{"formula": "In2Se5", "sg": "#9", "xc": "r2SCAN with spin–orbit coupling", "undoped Seebeck coefficient at 900 K [μV K⁻¹]": -547}
{"formula": "NaGaCl4", "sg": "P212121", "case": "holes", "xc": "HSE06 with spin–orbit coupling", "remark": "The holes are so heavy that they may hop rather than move in bands, which the calculation assumes", "thermopower at 600 K for a doping level of 1e+18 cm⁻³ [μV K⁻¹]": 794, "thermopower at 600 K for a doping level of 1e+19 cm⁻³ [μV K⁻¹]": 596, "thermopower at 600 K for a doping level of 1e+20 cm⁻³ [μV K⁻¹]": 398, "thermopower at 600 K for a doping level of 1e+21 cm⁻³ [μV K⁻¹]": 204}
{"formula": "LiLa2SbO6", "sg": "#14", "xc": "r²SCAN", "F_vib including zero-point energy at 50 K [meV per atom]": 60, "F_vib including zero-point energy at 100 K [meV per atom]": 58, "F_vib including zero-point energy at 200 K [meV per atom]": 47, "F_vib including zero-point energy at 298 K [meV per atom]": 29, "F_vib including zero-point energy at 600 K [meV per atom]": -65, "F_vib including zero-point energy at 1000 K [meV per atom]": -245}
{"formula": "BiRuF6", "sg": "#148", "xc": "r²SCAN", "remark": "has imaginary modes", "most imaginary phonon frequency [cm⁻¹]": -37, "phonon cutoff frequency [cm⁻¹]": 579, "highest LO phonon frequency at Γ [cm⁻¹]": 572}